HSE predicts that MgZn4SSe4 [R3m] (-1.5% biaxial strain in the (10-10) plane) has a calculated smallest direct gap of 2.615 eV. LC-ωPBE gives CoRh3Sb4S4 [R3] (on the lattice of CoRh3As4S4) a calculated smallest direct gap of 6.208 eV. HSE gives YAlO3 [Pnma] (+3% biaxial strain in the (100) plane) a calculated smallest direct gap of 7.039 eV. HSE gives Al2In2Li4S5Se3 [P1] ((100)-plane biaxial strain: +1%) a calculated smallest direct gap of 3.567 eV. evGW0@r2SCAN predicts that Cl6MgSi [R-3] has a calculated smallest direct gap of 6.166 eV. r2SCAN+D3(BJ)-ATM gives C4H6Cl10Ge4 [P-1] (-0.5% [010] uniaxial strain) a calculated smallest direct gap of 4.440 eV. GGA-PBEsol gives F3La [P63/mmc] a calculated smallest direct gap of 6.282 eV. Experimentally, F3La (P-3c1) has a band gap of 10.0 eV (approximate). TASK predicts that tetragonal BaO3Ti (uniaxial [110] strain of +2.4%, laterally clamped) has a calculated smallest direct gap of 2.843 eV. In the lab, unstrained BaO3Ti (tetragonal, P4mm) shows a smallest direct gap of 3.13 eV (single crystal, 298 K, from k^2 extrapolation, optical absorption edge). HSE predicts that InSSb3Te5 [Cm] has a calculated smallest direct gap of 0.782 eV. r2SCAN+rVV10 gives O6Pb2TiZr [Pmm2] ((001)-plane biaxial strain: +1.5%) a calculated smallest direct gap of 2.703 eV. GW (G₀W₀@PBEsol) gives Cl2I2K2Mg [I4/mmm] (at a pressure of 0.5 GPa) a calculated smallest direct gap of 6.016 eV and a median energy of the optical transitions of 10.41 eV. SOGGA11-X predicts that CO2 [P42/mnm] (at a pressure of 4 GPa) has a calculated smallest direct gap of 11.08 eV.